DFT results

Calculations on a neutral In vacancy in In2GaTe3 in P-3m1 (24-atom cell) with DFT-r2SCAN yield a DOS within ~0.4 eV of EF of 0.328 states/eV per atom.
Calculations on cubic NaPb3 in Pm-3m with DFT-PBEsol yield a DOS within ~0.4 eV of EF of 0.416 states/eV per atom.
Calculations on trigonal Sn4Pt4S8Te7Se in P3m1 with PET-MAD-S 1.6 (machine-learned potential) (remark: doubtful: it includes the strain energy of another functional's geometry) yield a mixing energy relative to SnPtS2Se2 and SnPtS2Te2 in the P3m1 structure of 15.22 meV atom⁻¹.
With DFT (LDA), we obtain for hexagonal MoSiC2 (11-20) in P63mc (4.7 Å film) a DOS within ~0.2 eV of EF of 0.333 states/eV per atom.
Calculations on the (010) surface of KLiAu2S2 in Amm2 (5.9 Å film) with DFT-PBE (remark: doubtful: the cells may differ in a second way, such as a distortion that only some of them made, so their differences needn't come from the stated change) yield an E_surf of 0.1 J m-2.
Calculations on triclinic Ir4Pd2ZnCuB4 in P1 with DFT-PBE yield a density ρ of 12.85 g/cc, a mean nearest-neighbour (NN) spacing of 2.165 Å, a lattice parameter a of 5.516 Å, a unit-cell parameter b of 5.591 Å, a unit-cell parameter c of 6.027 Å and an avg. distance from Cu to its 3 NNs of 2.420 Å.
Calculations on a neutral Te vacancy (site 5 of 5) in W2Mo2Se3Te5 in P3m1 (36-atom cell, from the pure elements) with rev-vdW-DF2 yield an energy of formation of 2.3 eV.
With MEAM (force field), we obtain for the (110) surface of Ti3Pd5 in P4/mmm (9.3 Å film) an E_surf of 2.0 J m-2.
Calculations on alpha-Al2O3 (0001) in R-3c (6.5 Å film) with HSE06@PBE yield a VBM depth below vacuum of 8.4 eV.
Calculations on CuPt-ordered GaAlAs2 (11-20) (12.0 Å film) with DFT-PBEsol yield an electron affinity χ of 4.3 eV.
With DFT-PBEsol, we obtain for neutral antisite indium on the gallium sublattice (InGa) (site 5 of 5) in monoclinic InGa5N6 in Cm (36-atom cell, from the pure elements) an energy of formation of 1.6 eV.
Calculations on rhombohedral In7P2As5 in R3m with DFT (LDA) yield a theoretical ε(lowest unoccupied) − ε(highest occupied) of 0.000 eV.
Calculations on an ultrathin sheet of rhombohedral GeTiO3 in R-3 (2 layers) with rev-vdW-DF2 yield an electron affinity χ of 4.1 eV.
With DFT-PBE, we obtain for orthorhombic ZrGe (001) in Pnma (10.8 Å film) a mean nearest-neighbour (NN) spacing of 2.725 Å, a separation of the film's two opposite outermost atomic planes of 9.276 Å and a minimum distance between any two atoms of 2.646 Å.
With PET-OMat-S (machine-learned potential), we obtain for bromine replacing tellurium (BrTe) in a sheet of GaTe (1 in 18) a substitution energy of -0.2 eV.
Calculations on carbon replacing nitrogen (CN) (site 4 of 4) in trigonal Al3N2P in P3m1 (25% C) with MS2 yield a DOS within ~0.4 eV of EF of 0.121 states/eV per atom.
Calculations on IrCuGe2 in Pnnm with DFT-PBEsol yield a volume of 16 Å³/atom.
Calculations on S substituting for N in Hf4CN2 in I4/mmm (1 in 10) with DFT-r2SCAN yield a DOS within ~0.4 eV of EF of 0.404 states/eV per atom.
Calculations on B20 FeSi (001) (8.8 Å film) with DFT-r2SCAN yield a maximum local spin moment of 2.280 μ_B.
With DFT-r2SCAN, we obtain for a neutral interstitial carbon atom (C(i)) in CsCl-type SiRu (32-atom cell, Ru-rich) an energy of formation of 3.9 eV.
Calculations on an ultrathin sheet of Bi3Sb3Se3Te2S4 with DFT-r2SCAN (remark: doubtful) yield an electron affinity χ of 4.7 eV.
With PBE+D3(BJ), we obtain for an ultrathin sheet of rhombohedral Bi2SSeTe in R3m (3 layers) an energy of cleavage of 0.4 J m-2.
With DFT-PBE, we obtain for a neutral manganese-site vacancy (VMn) in monoclinic CdMnO2 in C2/m (32-atom cell) a mean radial displacement of the defect's first coordination shell (positive outward) of 0.232 Å and a maximum change in position of a host atom of 0.312 Å.
Calculations on rhombohedral HfNbCN (11-20) in R3m (8.0 Å film) with DFT-PBE (remark: doubtful) yield a DOS within ~0.2 eV of EF of 0.436 states/eV per atom.
With DFT-PBEsol, we obtain for an ultrathin sheet of monoclinic CoNiO4 in P2/m (3 layers) a net magnetic moment μ of 0.2 μB/atom.
With r2SCAN+rVV10, we obtain for the (11-20) surface of MgSiO3 in R3c (4.8 Å film) a theoretical direct band gap of 4.000 eV. When bulk MgSiO3 (enstatite, Pbca) is measured, the band gap is 8.8 eV (300 K, normal-incidence specular reflectance).
With vdW-DF-cx, we obtain for neutral antisite palladium on the tin sublattice (PdSn) in monoclinic La2Pd2ZnSn in Pc (24-atom cell) a DOS within ~0.4 eV of EF of 0.665 states/eV per atom.
Calculations on a neutral interstitial hydrogen atom (H(i)) in tetragonal AgGa2 in P4/mmm (24-atom cell) with DFT (LDA) yield a DOS within ~0.4 eV of EF of 0.314 states/eV per atom.
With PBE+D3, we obtain for monoclinic AgP2 (001) in P21/c (18.1 Å film) (remark: doubtful: it includes the strain energy of another functional's geometry) an E_surf of 1.2 J m-2.
Calculations on trigonal TiMoN2 in P-3m1 with PET-OMAD-S (machine-learned potential) yield an elastic stiffness c44 of 209.8 GPa, a ν (Hill average) of 0.244, a longitudinal sound velocity vl (polycrystalline) of 8.651 km/s, a vt (polycrystal) of 5.033 km/s and a Debye characteristic temperature from elastic data of 781.9 K.
With DFT-PBE, we obtain for the (11-20) surface of ZnSiAsSb in R3m (6.1 Å film) an E_surf of 0.5 J m-2.
Calculations on Hf3TiCN3 in Cm with DFT-PBE yield a volume of 11 Å³/atom.